First-principles data

formula, symmetry, method, reflectance (450 nm) [%], reflectance (550 nm) [%], reflectance (633 nm) [%], reflectance (650 nm) [%]
tetragonal Co5SiB2, #140, r²SCAN, 50, 53, 54, 55
monoclinic Au5Cu, #12, r²SCAN, 47, 56, 75, 81
tetragonal Mg2SrSi, #129, r²SCAN, 57, 55, 47, 46
Zr2VPd, P4/mmm, r²SCAN, 47, 57, 57, 57
orthorhombic IrRu2W, #40, r²SCAN, 62, 62, 60, 59
tetragonal CuRh4Ca2As3, #115, r²SCAN, 53, 50, 53, 54
orthorhombic GaTi4C2, #63, r²SCAN, 46, 49, 47, 46
tetragonal SnMgY2, #123, r²SCAN, 49, 47, 47, 48
orthorhombic ZnPt2Mg2Si, #72, r²SCAN, 63, 66, 68, 67
orthorhombic GaAu2Ca, #62, r²SCAN, 60, 57, 57, 58
tetragonal AuCu2Pd5, #139, r²SCAN, 61, 65, 68, 68
Cu3Si, Imm2, r²SCAN, 61, 62, 62, 62
monoclinic TaTe2, #12, r2SCAN+rVV10, 39, 38, 37, 37
tetragonal CaSr2SiO, #123, r²SCAN, 36, 35, 34, 34
trigonal SnAu2Te3, #164, r2SCAN+rVV10, 70, 72, 76, 76
monoclinic In2Pd8Sb, #12, r²SCAN, 48, 54, 59, 59
tetragonal RuCaGe3, #107, r²SCAN, 48, 55, 60, 62
Sc4SbAsSe2, P2/m, r²SCAN, 33, 32, 32, 31
hexagonal Pd6Sb2As, #189, r²SCAN, 44, 56, 59, 59
VW3Mo2, Cmmm, r²SCAN, 56, 56, 59, 60
rhombohedral AlNi3Mg2, #166, r²SCAN, 50, 57, 65, 66
Ca2Zn4Ge3Si, P-4m2, r²SCAN, 57, 49, 46, 46
rhombohedral AuIr3La8Te4, #166, r2SCAN+rVV10, 41, 34, 29, 28
Mg2AgSn2, Cmmm, r²SCAN, 78, 84, 90, 90